| compound | space group | case | functional | remark | result |
|---|---|---|---|---|---|
| an isolated pair of neutral K and Zn atoms | - | lowest electronic state found, relative to the separate atoms | scalar-relativistic r2SCAN | not checked against measurements | interaction energy at a separation of 3 Å 0.061 eV; interaction energy at a separation of 3.25 Å -0.071 eV |
| Ce-doped polar orthorhombic HfO2 (Pca2₁) with Ce on 6.25% of cation sites | - | (111) layer biaxially strained by -1%, one Hf30Ce2O64 quasirandom cell, no configurational averaging | r2SCAN+rVV10 | not checked against measurements | cell length a 5.224 angstrom; lattice parameter b 5.032 angstrom; c 5.061 angstrom |
| P21/c-Hf0.25Zr0.75O2 | - | relaxed lattice parameters and positions (zero stress), one Zr24Hf8O64 SQS, no configurational averaging | r2SCAN | - | average clamped static dielectric constant 19.5; lowest principal low-frequency permittivity at constant strain, electronic plus ionic 16.1; intermediate principal value of the clamped static dielectric tensor 20.2; maximum principal value of the clamped static dielectric tensor (constant strain) 22.1 |
| an O vacancy in a stack of amorphous Al2O3 between Mo(110) electrodes | - | 1.1 Å from the electrode's outer plane at interface 1, at a site bonded to 1 Al + 3 Mo, 8.9×10¹³ per cm² | PBEsol | one site in one model; only its sign was checked against measurements | Δφbn (positive if EWF rises) 0.06 eV |
| vacuum-separated ZrO2 (011) slab containing 8 cation planes and constructed from the non-centrosymmetric orthorhombic structure (space group Pca2_1) | - | polarized along c, with F⁻ adsorbates on the positive surface and fluorine substituted for oxygen on the negative, each at a coverage of 1 per 38 Å² | r2SCAN+rVV10 | not checked against measurements | polar displacement at the film centre normalised to bulk, projected on the bulk polarisation direction 106 %; size of the in-plane polar shift between the cation and anion sublattices in the middle of the film 0.216 angstrom; out-of-plane cation displacement relative to the anions at the slab centre (towards the positive face) 0.218 angstrom |
| CoCl + H⁺ + 2e⁻ channel in the electron ionization of gas-phase CoHCl | - | - | B2GP-PLYP-D3(BJ)//ωB97X-D3(BJ) | not checked against measurements; spin-contaminated; an electronic state is unsure | Eth (thermochemical, 0 K) 16.64 eV |
| surface reaction SiHCl2(a) → SiHCl(a) + Cl(a) on the Si termination of TiSi(210) (unit cell axes b < c < a) | - | - | harmonic transition-state theory on r2SCAN+rVV10//rev-vdW-DF2 | the same calculation in rev-vdW-DF2 missed its lab check on barriers | log10(kf/s⁻¹) at 200 °C 10.9; log10(kf/s⁻¹) at 300 °C 11.2; log10(kf/s⁻¹) at 400 °C 11.5; log10(k_rev/s⁻¹) at 300 °C, per site at unit coverages 10.4 |
| B3 AlAs | - | sodium substituting for aluminum | HSE06 | - | d_min(Na–As), q = -2 2.59 angstrom; Δr(Na) from the lattice site, q = -2 0.03 angstrom |
| vacuum-separated HfO2 (001) slab containing 8 cation planes and constructed from the non-centrosymmetric orthorhombic structure (space group Pca2_1) | - | c is the polar axis, 2 O per 26 Å² exchanged for F on each surface (2 F per O), faces assigned from the as-cleaved polarization | PBEsol on r2SCAN+rVV10 geometries | not checked against measurements | E_rel of the parent crystal (reference: bulk monoclinic P21/c) 60.0 meV per cation |
| tetragonal Hf3Si2 | P4/mbm, #127 | - | rev-vdW-DF2 | - | heat of formation -0.78 eV per atom |
| amorphous InGaZnO4 cooled from the melt at 3 K/ps | - | In atom (bonded to 5 O and 1 H; to 6 O without the defect; 1.99 Å from the defect) at an O vacancy holding two H (charge +2; as one H on metal and a hydroxyl; the missing O was bonded to 3 In and 1 Zn; nearest metals In at 2.1 Å, In at 2.1 Å, In at 2.6 Å, Zn at 2.7 Å and Ga at 3.2 Å) | LAK on r2SCAN geometries | such values missed their lab check, which had only other elements; a learned potential made the glass | QCC C_Q for In-115 -135 MHz |
| a-InGaZnO (In:Ga:Zn = 4:1:1) | - | In atom (bonded to 6 O at 2.06 to 2.48 Å), pristine, quenched model 1 | r2SCAN with semicore states | such values missed their lab check, which had only other elements; a learned potential made the glass | QCC C_Q for In-115 321 MHz |